P_O (site 4 of 4) in Ca1 O6 Sr1 Ti2 (space group Pmc21, orthorhombic) (1 of 24 replaced) was studied in r²SCANh, where its calculated widest gap near the Fermi level equals 1.554 eV, its calculated gap between filled and empty levels equals 1.554 eV, its net spin moment of the cell equals 1 μB and its largest spin moment on one atom equals 0.457 μB.

Ge substituting for C (next to 2 Si and 2 Ti) in Ti2Si3C5 (space group I-4m2) (1 in 25) was studied in HSE06, where its calculated widest gap near the Fermi level equals 0.925 eV and its calculated gap between filled and empty levels equals 0.925 eV.

In experiments on undoped Al2O3 (θ, C2/m), the band gap is 7.4 eV. Within HSE06, Nb_Al (6-fold site) in theta-Al2O3 (1 of 12 replaced) is found to have a calculated widest gap near the Fermi level of 3.494 eV, a calculated gap between filled and empty levels of 2.128 eV and a net spin moment of the cell of 2 μB.

Within BLYP, a free-standing 2D crystal of F1 Ga1 S1 is found to have a calculated widest gap near the Fermi level of 3.926 eV and a calculated gap between filled and empty levels of 3.926 eV.

Mg2Cd3HgTe6 (space group P-4m2) was studied in HSE06, where its calculated widest gap near the Fermi level equals 1.561 eV and its calculated gap between filled and empty levels equals 1.561 eV.

Zr_Ti in F9 Mn1 Ti2 (space group P-3m1, trigonal) (16.7% Zr substitution) was studied in HSE06 (remark: doubtful), where its calculated widest gap near the Fermi level equals 1.865 eV.

Cl_Ge in pyrite-type GeN2 (1 of 8 replaced) was studied in r²SCAN0 (remark: doubtful: the moment doesn't fit the electron count, so bands are partly filled on this k-mesh), where its calculated widest gap near the Fermi level equals 1.184 eV, its calculated gap between filled and empty levels equals 0.000 eV, its net spin moment of the cell equals 0.750 μB and its largest spin moment on one atom equals 0.306 μB.

Be_Zn in Ag2 O4 Si1 Zn1 (space group Pc, monoclinic) (1 of 4 replaced) was studied in HSE06, where its calculated widest gap near the Fermi level equals 2.255 eV and its calculated gap between filled and empty levels equals 2.255 eV.

Cd_Zn (site 4 of 7) in S4 Se3 Zn7 (space group Cm, monoclinic) (1 of 14 replaced) was studied in RS-DDH+SOC, where its calculated widest gap near the Fermi level equals 2.583 eV and its calculated gap between filled and empty levels equals 2.583 eV.

Within PBEsol, Pb substituting for Sr in BaSrMnO4 (space group I4mm) (1 in 4) is found to have a calculated widest gap near the Fermi level of 0.402 eV and a calculated gap between filled and empty levels of 0.402 eV.

As_C in C1 Hg1 N2 (space group P21/c, monoclinic) (1 of 8 replaced) was studied in DD-r²SCANH (remark: doubtful), where its calculated widest gap near the Fermi level equals 1.960 eV.

Within PBEsol, Sn_Al in Ag2 Al1 Ga1 Se4 (space group I-4, tetragonal) (1 of 4 replaced) is found to have a calculated widest gap near the Fermi level of 0.218 eV and a calculated gap between filled and empty levels of 0.000 eV.

Ti2Pd2InSb (space group Fdd2) was studied in HSE06, where its calculated widest gap near the Fermi level equals 0.735 eV and its calculated gap between filled and empty levels equals 0.735 eV.

Within M05-2X, Fe substituting for Si in Cu2HgSiSe4 (space group Pmn21) (1 in 4) is found to have a calculated widest gap near the Fermi level of 1.941 eV, a calculated gap between filled and empty levels of 0.000 eV, a net spin moment of the cell of 4 μB and a largest spin moment on one atom of 3.996 μB.

Within HSE06, V_Zn^{0} (site 1 of 2) in Cd1 Mg3 S6 Zn2 (space group R3m, rhombohedral) (48-atom host supercell) is found to have a calculated widest gap near the Fermi level of 2.242 eV, a calculated gap between filled and empty levels of 0.396 eV, a net spin moment of the cell of 2 μB and a largest spin moment on one atom of 0.384 μB.

Within HSE06, a neutral Fr interstitial in FrAt (space group Pm-3m) (32-atom cell) (remark: doubtful: the k-mesh, or the interpolation on it, may be too coarse) is found to have a calculated widest gap near the Fermi level of 3.088 eV.